First-principles data

r2SCAN meta-GGA gives NbIrZn<sub>2</sub> (Pmmn) a DOS(E<sub>F</sub>) (with SOC) of 0.26 per eV per atom and a SOC-corrected cohesive energy of 4.29 eV atom⁻¹. r2SCAN meta-GGA predicts that LaIr<sub>2</sub>Si<sub>2</sub>N (I4/mmm) has a DOS(E<sub>F</sub>) (with SOC) of 0.32 per eV per atom and a SOC-corrected cohesive energy of 6.36 eV atom⁻¹.